First-principles data

Q: What does HSE06 give for Ta2Nb3Mn (R-3m) (remark: without LO-TO splitting)?
A: The maximum zone-center phonon frequency (no LO-TO splitting) is 364 cm-1.

Task: estimate the r²SCAN result for NiAs-type SnCu (-2.4% equibiaxial strain in (10-10)) (remark: without LO-TO splitting).
Answer: maximum zone-center phonon frequency (no LO-TO splitting) 259 cm-1

Q: What does r2SCAN+D3(BJ)-ATM give for Rb2H2Te (#15) (remark: without LO-TO splitting)?
A: The maximum zone-center phonon frequency (no LO-TO splitting) is 4278 cm-1.

Task: estimate the MACE-MPA-0 (machine-learned potential) result for Nb3PtN (#47) (remark: without LO-TO splitting).
Answer: maximum zone-center phonon frequency (no LO-TO splitting) 471 cm-1

Task: estimate the r²SCAN result for ScAsO4 (#65) (remark: without LO-TO splitting).
Answer: maximum zone-center phonon frequency (no LO-TO splitting) 809 cm-1

Task: estimate the MACE-MPA-0 (machine-learned potential) result for AuZn5 (#189) (-1% equibiaxial strain in (0001)) (remark: without LO-TO splitting).
Answer: maximum zone-center phonon frequency (no LO-TO splitting) 156 cm-1

Q: What does PBEsol give for V4CuZn (#123) (remark: without LO-TO splitting)?
A: The maximum zone-center phonon frequency (no LO-TO splitting) is 300 cm-1.

Task: estimate the r²SCAN result for Ga3P2As (#31) (remark: without LO-TO splitting).
Answer: maximum zone-center phonon frequency (no LO-TO splitting) 386 cm-1